* hexagonal BN, Mg_B-O_N pair, at the measured lattice, charge -1, spin 1/2, about Cs symmetry, nucleus: N with 3 B at 1.43 to 1.45 Å, 4.11 Å from the atom with the most spin, mean of 2 alike: DD-PBE0 on HSE06 geometries a_iso(¹⁴N) 0.66 MHz, nitrogen-14 anisotropic hyperfine parameter (A∥ − a)/2 0.13 MHz, e²Qq/h (¹⁴N) 0.21 MHz, atomic spin population (Voronoi partitioning) 0.002 electrons
* copper segregated at the Rh(111)∥Ti(0001) coincidence interface, energetically preferred site, coverage of one solute per 1.00 nm², surface cells matched 16:13, misorientation 13.9°, Ti in-plane strains 1.6% and 1.6%: r²SCAN (remark: an idealized interface, with no sites tried inside the Ti; a lower structure may exist) closest Cu-Rh separation at the solute atom 2.62 Å, Cu solute charge from Bader analysis 0.22 e, atomic magnetic moment of the Cu solute, Hirshfeld partitioning 0.00 Bohr magnetons, V_Vor(Cu solute) 13.6 Å3
* decomposition of surface-bound cyclo[CH(SiI)CHCHCHCH] to surface cyclopentadienyl and surface SiI on Mo5Si3(110) terminated by Si: r²SCAN+rVV10//rev-vdW-DF2 (remark: not checked against measurements; a bond is so stretched that an adsorbate may be little more than its pieces) reaction energy with each species adsorbed separately 0.53 eV
* monoclinic HfO2, La_Hf-Cu_i pair, charge +1, spin 1/2, about C1 symmetry, nucleus: Hf with 7 O at 2.06 to 2.21 Å and 1 Cu at 2.56 Å, 2.56 Å from the atom with the most spin: PBEsol on HSE06 geometries atomic spin population (Voronoi partitioning) -0.004 electrons
* β-PbF2(111) surface, reaction Pb* + 2 F* + 2 SiCl4(g) → Pb vacancy + PbCl2(g) + 2 SiFCl3(g) at a top Pb atom (originally bonded to 7 F), simulation cell with a 1.35 nm² cross-section parallel to the surface: rev-vdW-DF2//r²SCAN+rVV10 (remark: r2SCAN+rVV10 missed its lab check on which materials etch; may include a rearrangement of the surface; the vacancy's form may be peculiar to r2SCAN+rVV10) total reaction energy per atom removed 1.58 eV
* gaseous SiHMe(OEt), name: ethoxohydrido(methyl)silicon: G0W0@ωB97X-D3(BJ)//ωB97X-D3(BJ) (remark: not checked against measurements) EB of occupied level 1 (numbered from the HOMO, degenerate levels grouped) 7.8 eV, EB of occupied level 2 (numbered from the HOMO, degenerate levels grouped) 10.9 eV, EB of occupied level 3 (numbered from the HOMO, degenerate levels grouped) 11.2 eV, EB of occupied level 4 (numbered from the HOMO, degenerate levels grouped) 11.3 eV, EB of occupied level 5 (numbered from the HOMO, degenerate levels grouped) 11.7 eV, EB of occupied level 6 (numbered from the HOMO, degenerate levels grouped) 11.9 eV
* reactant complex of the gas-phase abstraction Cu(Me-amd) + NH2 → Cu(CH3NC(CH2)NCH3) + NH3, doublet; Me-amd: N,N'-dimethylacetamidinate: ωB97M-V//ωB97X-D3(BJ) (remark: not checked against measurements) enthalpy relative to the separated reactants at 298 K -229.5 kJ mol⁻¹
* AlAs [F-43m, cubic], iron on the aluminum sublattice at the As-core 90° Shockley partial dislocation, Burgers vector 1/6⟨112⟩, line along ⟨110⟩, glide plane (111), core structure: glide set, with the double-period reconstruction, one defect per 16.1 Å of line: HSE06 on r²SCAN geometries (remark: the same calculation in r2SCAN missed its lab check in Si; includes the potential of a charged line, which depends on the cell) binding energy to the dislocation (positive = attractive) at a Fermi level 0.77 eV above the VBM 0.79 eV, binding energy to the dislocation (positive = attractive) at a Fermi level 1.45 eV above the VBM 0.84 eV
* hydrogenated amorphous Si network (H12Si108) in which 10% of the atoms are H, reaction Si-Si + CH3OH → Si-OCH3 + H-Si of one molecule with one Si-Si bond, at one 2.47 Å bond picked for a low transition state, with the attacked Si bonded to 4 Si, and the leaving Si to 4 Si at angles of 102°, 104° and 135° to the bond, with the molecule beside it, before it reacts: r²SCAN+rVV10 (remark: a learned potential made the glass; other bonds change too) net atomic charge on the attacked Si (Bader) -0.02 e, QTAIM charge of the leaving Si atom 0.08 e, AIM charge on the oxygen atom from the reactant molecule -1.29 e, Bader charge on the transferred H atom 0.65 e
* Sn_1 on W(100): transition-state theory on r²SCAN+rVV10 (remark: this method missed its lab check on barriers; the slab's magnetism may be an artefact) adatom hop rate per path along the easy diffusion direction at 25 °C 1.5e-09 s⁻¹, adatom hop rate per path along the easy diffusion direction at 100 °C 3.1e-05 s⁻¹, adatom hop rate per path along the easy diffusion direction at 250 °C 2.6 s⁻¹, adatom hop rate per path along the easy diffusion direction at 400 °C 1400 s⁻¹
* MgO [Fm-3m, cubic], primary knock-on oxygen atom, E_PKA = 42.8 eV, single run, coordination 6 Mg, 184-atom box, 0 K, recoil angle ≈3° to [211] and 33° to a PKA-to-neighbor bond vector, impact parameter b = 1.1 Å for Mg 1.8 Å ahead: r²SCAN molecular dynamics PKA kinetic energy at t = 28.1 fs 4.05 eV, PKA kinetic energy at t = 41.12 fs 2.55 eV, PKA kinetic energy at t = 62.35 fs 0.19 eV, PKA kinetic energy at t = 93.64 fs 0.33 eV, PKA kinetic energy at t = 139.12 fs 0.39 eV, PKA kinetic energy at t = 209.64 fs 0.16 eV
* β-Ga2O3 [C2/m, monoclinic], Hf_Ga-Mg_Ga pair, charge +1, spin 1/2, on the Ga site with 6 O at a mean 2.00 Å and the Ga site with 6 O at a mean 2.00 Å, about C1 symmetry, nucleus: Ga with 6 O at 1.93 to 2.09 Å, 2.09 Å from the atom with the most spin: r²SCAN on HSE06 geometries (remark: the isotropic part lacks core polarization; in a test radical the isotropic part was over 25% off the all-electron value) A_iso(⁶⁹Ga) -42.5 MHz, Ga-69 dipolar hyperfine constant A_dip (A∥ = A_iso + 2A_dip) -0.60 MHz